| compound | symmetry | system | observed | method | remark | energy of formation [eV/atom] |
|---|---|---|---|---|---|---|
| InBN$_{2}$ | No. 160 | - | - | PBE | - | 0.20 |
| HfTaNb$_{2}$N$_{4}$ | No. 156 | - | - | PET-MAD-S 1.6 (machine-learned potential) | - | -1.43 |
| Ca$_{2}$LaNbO$_{6}$ | No. 123 | - | - | BLYP | - | -2.77 |
| LiCuCl$_{2}$ | No. 31 | - | - | PET-OMAD-S (machine-learned potential) | - | -1.13 |
| CuSO$_{4}$ | No. 216 | - | CuSO4 (Pnma): formation enthalpy = -770.37 kJ/mol (single crystal, 298 K, anhydrous) | SevenNet-l3i5 (machine-learned potential) | - | -0.95 |
| PtSSe | No. 2 | P-1 configuration, 62% heteroatomic pairs | - | PBE+D3(BJ) | - | -0.41 |
| ZrWMnOs | No. 119 | - | - | LDA | doubtful: it includes the strain energy of another functional's geometry | 0.01 |
| Sc$_{3}$InN$_{4}$ | No. 65 | - | - | PET-OMat-S+D3(BJ) (machine-learned potential) | - | -1.54 |
| W$_{2}$Se$_{3}$Te | - | atomically thin sheet | - | LDA | doubtful: it includes the strain energy of another functional's geometry | -0.41 |
| Au$_{3}$Hg$_{2}$ | No. 12 | - | - | PBEsol | - | 0.05 |
| GaN | No. 194 | - | GaN (P63mc): formation enthalpy = -37.7 kcal/mol (standard heat of formation extracted from N2 equilibrium pressure curve, equilibrium N2 pressure) | PET-OMAD-S (machine-learned potential) | - | -0.04 |
| Mn$_{3}$SnP | No. 166 | - | - | PBEsol | doubtful: it includes the strain energy of another functional's geometry | 0.10 |
| In$_{2}$AlN$_{3}$ | No. 156 | - | - | PET-MAD-S 1.6 (machine-learned potential) | - | -0.51 |
| HfNbO4 | Pmmn | - | - | LDA | doubtful: it includes the strain energy of another functional's geometry | -3.29 |
| InAuSb$_{2}$ | No. 156 | - | - | MS2 | doubtful: it includes the strain energy of another functional's geometry | 0.11 |
| PdPtSbSn | No. 156 | - | - | PBEsol | - | -0.53 |